According to r²SCAN, Ni4Pt4Ga (I4/mmm) has an elastic constant (C11) of 368 GPa, an elastic constant (C12) of 134 GPa, an elastic constant (C13) of 183 GPa, an elastic constant (C33) of 312 GPa, an elastic constant (C44) of 122 GPa and an elastic constant (C66) of 53.6 GPa.
According to r2SCAN+U, SrZnCo₂F₈ (P2/m, No. 10) has an elastic constant (C11) of 61.8 GPa, an elastic constant (C12) of 49.6 GPa, an elastic constant (C13) of 47.4 GPa, an elastic constant (C22) of 159 GPa, an elastic constant (C23) of 49.1 GPa and an elastic constant (C33) of 80.4 GPa.